Crystal & Space group & Functional & Energy separation between spin-up and spin-down conduction band minima [eV] \\
\hline
Li3Fe5O8 & C2/m & r²SCAN+U & 2.66 \\
ScCrS$_{3}$ & R3c & DFT (r2SCAN) & 0.69 \\